## C_O + H near the a-Al2O3/bixbyite-In2O3(001) interface, 0.4 Å into the amorphous Al2O3 from interface 1
DFT-r2SCAN results
remark: one site in one model; includes a wider rearrangement of the stack; the passivant doesn't stay bonded at the defect; an unsure charge correction; not checked against measurements
binding energy (positive if bound) relative to interstitial H 7.3 Å into the bixbyite In2O3 (Fermi level at mid-gap of bixbyite In2O3): 0.54 eV
binding energy (positive if bound) relative to interstitial H 7.3 Å into the bixbyite In2O3 (Fermi level at the CBM of bixbyite In2O3): 0.54 eV